DFT results

Q: What does PBE+D3(BJ) give for As2Si3O9 (P63/m)?
A: The formation energy is -2.22 eV per atom.

Task: estimate the LAK result for NbWSe4 (P-6m2) (remark: doubtful: it includes the strain energy of another functional's geometry).
Answer: formation energy -0.67 eV per atom

Q: What does PBE+D3(BJ) give for ScVAs3I3 (Pm)?
A: The formation energy is -0.49 eV per atom.

Task: estimate the PBE+U result for Eu3Pd8CuAs6 (C2/m).
Answer: formation energy -0.70 eV per atom

Q: What does PET-MAD-S 1.6 (machine-learned potential) give for Ba2PtH6 (Cmce)?
A: The formation energy is -0.64 eV per atom.

Task: estimate the MACE-MPA-0 (machine-learned potential) result for Ca3Ag3PAs2 (P-6).
Answer: formation energy -0.77 eV per atom

Task: estimate the GGA-PBE result for HgGaAl4Se8 (F-43m).
Answer: formation energy -0.68 eV per atom

Q: What does r²SCAN give for Mo3WS8 (Imm2) (remark: doubtful: it includes the strain energy of another functional's geometry)?
A: The formation energy is -0.95 eV per atom.

Task: estimate the PET-OMat-S (machine-learned potential) result for GaSc5N6 (P-6m2).
Answer: formation energy -1.57 eV per atom

Task: estimate the GGA-PBE result for RuPdSi4 (P4/mmm).
Answer: formation energy -0.27 eV per atom

Task: estimate the GGA-PBEsol result for β-quartz GeO2 (P6222).
Answer: formation energy -1.53 eV per atom
In the lab, GeO2 (hexagonal, α-quartz type, P3121) shows a formation enthalpy of -132.3 kcal/mol (298 K).

Q: What does GGA-PBE give for Fe2IrNi (P4/mmm) (remark: doubtful)?
A: The formation energy is 0.05 eV per atom.

Task: estimate the GGA-PBE result for NbTiSiGe (Pmmm).
Answer: formation energy -0.40 eV per atom

Task: estimate the GGA-PBE result for Ti3NbC4 (R-3m).
Answer: formation energy -0.84 eV per atom

Task: estimate the GGA-PBE result for ordered InTe0.5S0.5 (R-3m).
Answer: formation energy -0.32 eV per atom

Q: What does revPBE give for Zr3NiSi4 (Pm) (remark: doubtful: it includes the strain energy of another functional's geometry)?
A: The formation energy is -0.61 eV per atom.

Task: estimate the GGA-PBEsol result for ordered Sn0.25Ge0.5Si0.25O2 (Pmmm) (remark: doubtful: it includes the strain energy of another functional's geometry).
Answer: formation energy -1.90 eV per atom

Task: estimate the GGA-PBEsol result for SnSi11 (R3) (remark: doubtful: it includes the strain energy of another functional's geometry).
Answer: formation energy 0.06 eV per atom

Task: estimate the rev-vdW-DF2 result for D022 TaNi3 (I4/mmm) (remark: doubtful: it includes the strain energy of another functional's geometry).
Answer: formation energy -0.38 eV per atom

Task: estimate the PET-OMat-S (machine-learned potential) result for ordered NiSi0.75Ge0.25 (Pm).
Answer: formation energy -0.42 eV per atom

Q: What does GGA-PBEsol give for Chevrel phase Mo6CaS8?
A: The formation energy is -0.99 eV per atom.

Task: estimate the rSCAN result for KMgScH6 (P-6m2) (remark: doubtful: it includes the strain energy of another functional's geometry).
Answer: formation energy -0.22 eV per atom

Q: What does r²SCAN give for TaMoC2 (P-3m1)?
A: The formation energy is -0.14 eV per atom.

Q: What does MACE-MPA-0 (machine-learned potential) give for ScB5N6 (P3m1)?
A: The formation energy is -0.96 eV per atom.

Q: What does MS2 give for D022 TaGa3 (remark: doubtful: it includes the strain energy of another functional's geometry)?
A: The formation energy is -0.26 eV per atom.

Q: What does PBE+U give for EuNi3Ge2 (P6/mmm)?
A: The formation energy is -0.40 eV per atom.

Q: What does GGA-PBE give for Ba2FeNbO6 (P4/mmm) (remark: not the ground state; doubtful: it includes the strain energy of another functional's geometry)?
A: The formation energy is -2.62 eV per atom.

Task: estimate the GGA-PBEsol result for PbSi2Ge3 (Cm).
Answer: formation energy 0.18 eV per atom

Task: estimate the r²SCAN result for ZrMoN2 (P-3m1) (P-3m1 atomic arrangement with 8% mixed pairs).
Answer: formation energy -0.96 eV per atom

Task: estimate the GGA-PBEsol result for W3TiSi5 (Cm).
Answer: formation energy -0.37 eV per atom

Task: estimate the optB88-vdW result for ordered W0.5Mo0.5Se2 (Pmma).
Answer: formation energy -0.59 eV per atom

Q: What does GGA-PBE give for Pt2BeAg (Fm-3m)?
A: The formation energy is -0.08 eV per atom.